## Ga2FeMnF10 (space group C2/m)
r2SCAN+rVV10 results
magnetic moment: 0.64 μ_B/atom

## Bh PtCo
PBEsol results
magnetic moment: 1.11 μ_B/atom
lab value: PtCo (tetragonal, P4/mmm): saturation moment per atom 1.18 μB

## β-cobalt
PBEsol results
magnetic moment: 1.63 μ_B/atom
lab value: saturation moment per atom 1.7 μB (close-packed cubic)

## chromium(II) fluoride (space group P21/c)
HSE06 results
magnetic moment: 1.33 μ_B/atom

## CoFe (space group Pm-3m)
LDA results
magnetic moment: 2.15 μ_B/atom
lab value: saturation moment per atom 2.35 μB (CsCl type (B2), atomically ordered)

## Ti3O5 (space group Cmcm)
r2SCAN results
magnetic moment: 0.25 μ_B/atom

## TaTiO4 (space group I41md)
r2SCAN results
magnetic moment: 0.17 μ_B/atom

## nickel gallium sulfide (space group P-3m1)
r2SCAN+D3(BJ) results
remark: not the ground state
magnetic moment: 0.29 μ_B/atom